Simulation summary

C2H4 on unpassivated, bare W(110), not dissociated, surface concentration 0.88E14 cm-2 / r2SCAN+rVV10 / shortest C_ads–W_surf bond distance 2.17 Å / shortest H_ads–W_surf bond distance 2.00 Å / largest change in C-C bond length on adsorption 0.189 Å / maximum change in C–H bond length upon adsorption 0.075 Å
gas-phase dissociative ionization e⁻ + c-C4H3F5 → C4H3F4⁺ (SMILES F[C]1CC(F)C1(F)F) + F + 2 e⁻, parent molecule: 1,1,2,2,3-pentafluorocyclobutane / r2SCAN-D4//ωB97X-D3(BJ) / thermochemical threshold at 0 K 13.43 eV
free pair of neutral silicon and tungsten atoms, lowest-lying state found, measured from the free-atom dissociation limit / scalar-relativistic ωB97M-V (remark: not checked against measurements) / potential energy of interaction with the atoms 0.25 Å apart 9688.4 eV / potential energy of interaction with the atoms 0.3 Å apart 6156.7 eV / potential energy of interaction with the atoms 0.35 Å apart 4118.3 eV / potential energy of interaction with the atoms 0.4 Å apart 2864.2 eV / potential energy of interaction with the atoms 0.45 Å apart 2040.4 eV / potential energy of interaction with the atoms 0.5 Å apart 1471.5 eV
O vacancy near the SiO2/4H-SiC(1-100) interface, 4.6 Å into the amorphous SiO2 from interface 2, at a site bonded to 2 Si, Fermi level at the VBM of 4H-SiC, against O2 molecules / HSE (remark: one site in one model; not checked against measurements) / E_f (q = +1) 4.51 eV / E_f (q = 0) 6.63 eV / E_f (q = -1) 10.05 eV / E_f (q = -2) 13.88 eV
amorphous In-Zn oxide (In:Zn = 1:1), In atom (bonded to 5 O at 2.05 to 2.23 Å), defect-free, quenched sample 4 / HSE06 on r2SCAN geometries (remark: such values missed their lab check, which had only other elements; a learned potential made the glass) / ¹¹⁵In NQCC (C_Q) 426 MHz
pristine Ir(111), surface Ir atom (bonded to 9 Ir, and to Ru of the adsorbate; level with the adsorbate-free surface's top heavy atom) beside intact adsorbed RuO4, surface concentration Γ = 0.98 nm⁻² / r2SCAN+rVV10 (remark: at best metastable, as a reacted form is lower) / lower end of the Ir–Ir bond-length range 2.65 Å / d_max(Ir–Ir) 2.87 Å / Ir–Ru(ads) bond length 2.56 Å
α-cristobalite SiO2(101) with 4.9 Q3 silanols (single Si-OH) per nm², reaction O-H* + SiMe3(OMe) → O-SiMe2(OMe)* + CH4 (first ligand exchange), A = 1.63 nm² per surface cell / r2SCAN+rVV10 (remark: this method missed its lab check on barriers) / activation energy from the adsorbed state 1.92 eV / transition state energy with respect to the isolated reactants 1.12 eV / Eb,rev referenced to the adsorbed products 3.20 eV
gas-phase reaction SbMe2(iPr) → SbMe2 + iPr / ωB97M-V//PBE0-D3(BJ) / ΔH_diss(298 K) of the bond 221.1 kJ mol⁻¹ / ΔG_rxn at 298 K and 1 bar 164 kJ mol⁻¹ / ΔG_rxn at 500 K and 1 bar 125 kJ mol⁻¹ / ΔG_rxn at 700 K and 1 bar 87 kJ mol⁻¹
bare Co(0001), O atom (in ClMoO2; bonded to Mo) of reacted MoO2Cl2 (split into ClMoO2 (on Co) and Cl (on Co)), coverage 1.19 per nm² / PBEsol ΔSCF on r2SCAN+rVV10 geometries (remark: its lab check passed, but had no case like this; other products may be lower) / EB(O 1s) (EF = 0, calibrated to one experimental line) 529.96 eV
near-interfacial V_O in an amorphous Hf0.5Zr0.5O2/SiO2 bilayer, both layers amorphous, distance to interface 1 = 5.6 Å, in a-Hf0.5Zr0.5O2, Zr coordination number 3 / TASK (remark: one site in one model; not converged with the cell's size; a lower structure may be missing; the same calculation in HSE06 missed its lab check) / spacing of the (q/q−1) and (q+1/q) charge transition levels, U_eff = ε(q/q−1) − ε(q+1/q), at q = +1 0.19 eV
gaseous LaS, name: lanthanum monosulfide / B2GP-PLYP-D3(BJ)//ωB97X-D3(BJ) (remark: not checked against measurements) / VIE 5.62 eV / ionization energy (adiabatic) 5.59 eV / vertical electron affinity (VEA) 1.23 eV / AEA 1.27 eV / vertical detachment energy of the anion 1.28 eV
gas-phase reaction HfEt4 → HfEt3 + Et / ωB97M(2)//PBE0-D3(BJ) (remark: not checked against measurements) / ΔH_diss(298 K) of the bond 319.5 kJ mol⁻¹
sinoite (Si2N2O), nitrogen-hydrogen pair (N_O–H_i), charge +1, spin 1/2, about Cs symmetry, nucleus: O with 2 Si at 1.61 to 1.63 Å, 4.97 Å from the atom with the most spin, mean of 2 alike / r2SCAN on HSE06 geometries (remark: in a test radical the isotropic part was over 25% off the all-electron value) / Fermi contact hyperfine coupling a_iso of ¹⁷O -3.94 MHz / electron–nuclear dipolar coupling constant T for ¹⁷O (A∥ = A_iso + 2T) -1.44 MHz
free pair of neutral antimony and bismuth atoms, lowest-energy state found, classical scattering from the repulsive branch, as a function of c.m. collision energy / scalar-relativistic ωB97M-V (remark: not checked against measurements) / momentum-transfer cross section at 100 eV 6.10 Å² / momentum-transfer cross section at 300 eV 4.03 Å² / momentum-transfer cross section at 1000 eV 2.36 Å² / momentum-transfer cross section at 3000 eV 1.31 Å²
Si(110) at 1 ML H coverage (one H on every top-layer Si), reaction Si-H* + SiHCl3 → Si-SiCl3* + H2, A = 1.25 nm² per cell / ωB97M-V//r2SCAN+rVV10 (remark: not checked against measurements) / reaction energy before product desorption, relative to the separated reactants -0.06 eV / E(separated products) − E(separated reactants) 0.01 eV / desorption energy E_des of the gas-phase product 0.06 eV
bare Ru(0001), reaction Ru(EtCp)(dmpd) → C14H19Ru* + H* (by C-H scission; Ru(EtCp)(dmpd) = (2,4-dimethylpentadienyl)(ethylcyclopentadienyl)ruthenium) at a full inhibitor layer of acetic acid (bound by AcOH → C2H3O2* + ½ H2; 7.6 per nm²), 1.57 nm² cell, gas at 10 Pa / transition-state theory on r2SCAN+rVV10 (remark: not checked against measurements; from a constrained structure, not a true saddle; the inhibitors move aside, over an unknown barrier; with estimated vibrations) / Arrhenius Ea of the reaction from the adsorbed state at 250 °C 3.41 eV / log10 of the prefactor of the reaction from the adsorbed state in s⁻¹ at 250 °C 14.0 / log10 of the surface reaction rate constant relative to the adsorbed state, k in s⁻¹, T = 250 °C -18.9 / log10 of the reactive sticking probability at 250 °C -33.9